zinc-blende silicon carbide, arsenic interstitial defect, [defect] = 1×10²⁰ cm⁻³, q = +5, ignoring scattering from mobile carriers by r2SCAN + T-matrix and Boltzmann transport (remark: this method missed its lab check on dopants that give free carriers; the defect's scattering is probably a little low; may not be converged in the phonon mesh) => lattice thermal conductivity at 300 K with defect scattering from force-constant changes only (defect mass neglected) 266 W/m·K